Simulation summary

| Crystal | Symmetry | System | Theory | Remark | Result | experiment |
|---|---|---|---|---|---|---|
| rhombohedral Sc₂GeS | R-3m, no. 166 | - | vdW-DF-C09 | - | computed band gap 0.0 eV | - |
| monoclinic NiBi₂ | C2/m, no. 12 | - | SG4 | - | density of states within about 0.2 eV of the Fermi level 0.450 states/eV per atom | - |
| tetragonal Ca₂CuAuN | P4/mmm, no. 123 | - | r²SCAN | - | formation energy -0.7 eV per atom | - |
| rhombohedral Sr₂Cu₃Ge | R-3m, no. 166 | on the lattice of Sr2Pd3Ge | HSE06 | without LO-TO splitting | highest zone-center phonon frequency 155 cm⁻¹ | - |
| trigonal Mg₃Cu₃S₄Te₂ | P3m1, no. 156 | - | r²SCAN | - | formation energy -0.6 eV per atom | - |
| Cu3Al2 | I4/mmm | - | LDA | doubtful: it includes the strain energy of another functional's geometry | formation energy -0.2 eV per atom | Cu3Al2 (phase not stated): formation enthalpy -26.2 kcal/mol (298 K) |
| BaSrPtGe | R3m | - | HSE06 | - | lowest optical phonon at the zone centre (negative if imaginary) 65.50 cm⁻¹ | - |
| tetragonal CrNi₅ | P4/mmm, no. 123 | - | MACE-MPA-0 (machine-learned potential) | - | volume 11 Å³ per atom | - |
| tetragonal Ca₂MgNBi | P4/mmm, no. 123 | - | r²SCAN | - | formation energy -1.0 eV per atom | - |
| MnIn | P4/mmm | - | AM05 | - | volume 17 Å³ per atom | - |
| rhombohedral ZnSnP₂ | R3m, no. 160 | - | HISS | - | computed band gap 0.9 eV | ZnSnP2 (I-42d): band gap 1.45 eV (298 K) |
| rhombohedral ordered Cs₀.₅RbNa₁.₅As | R-3m, no. 166 | - | HSE06 | - | volume 39 Å³ per atom | - |
| trigonal CsPbAlCl₆ | P312, no. 149 | - | r²SCAN | - | lowest optical phonon at the zone centre (negative if imaginary) -35.64 cm⁻¹; mean electronic relative permittivity 2.667; long-wavelength refractive index (mean over directions) 1.633; birefringence (extraordinary less ordinary index) -0.152 | - |
| InGaAl3P5 | Imm2 | - | HISS | - | computed band gap 2.5 eV | - |
| TiNb5 | Cmmm | at 7.5 GPa | HSE03 | - | volume 17 Å³ per atom | - |
| triclinic InFeCl₆ | P-1, no. 2 | - | PBEsol | - | elastic Debye temperature 286.8 K | - |
| Y2HfP3 | I4/mmm | - | LDA | - | density of states within about 0.2 eV of the Fermi level 0.241 states/eV per atom | - |
| Ba2LaTaO6 | R-3 | +0.8% uniaxial strain along [1-100] | MACE-MPA-0 (machine-learned potential) | - | volume 17 Å³ per atom | - |
| trigonal In₂Al₄N₃P₃ | P3m1, no. 156 | - | r²SCAN+SOC | - | formation energy -0.5 eV per atom | - |
| stannite Cu₂ZnGeSe₄ | I-42m, no. 121 | +2% biaxial strain in the (001) plane | LDA | - | energy relative to the unstrained cell 4.024 meV/atom; mean in-plane stress, positive in tension 1.558 GPa | - |
| Hf6NiGe2 | P-62m | +1% uniaxial strain along [0001] | PBEsol | - | volume 19 Å³ per atom | - |
| PbZn3SeTe3 | Pmm2 | - | EV93 | - | mean electron effective mass 0.28 electron masses | - |
| Sc2Sn | P63/mmc | on the lattice of Ti2Sn | optB88-vdW | - | density of states within about 0.2 eV of the Fermi level 1.290 states/eV per atom | - |
| cubic ordered Al₀.₂₅In₀.₇₅P | P-43m, no. 215 | -3% uniaxial strain along [111] | r²SCAN | without LO-TO splitting | highest zone-center phonon frequency 416 cm⁻¹ | - |